Simulation summary

formula	symmetry	theory	volume [Å³/atom]
ZrNiPt7	Fmm2	EAM (force field)	15.4
YZn4Ga2	Cmmm	PET-OMAD-S (machine-learned potential)	16.5
BaTa2Se3S3	Cm	PET-MAD-S 1.6 (machine-learned potential)	28.2
Na5SbO5	C2/m	N12	12.9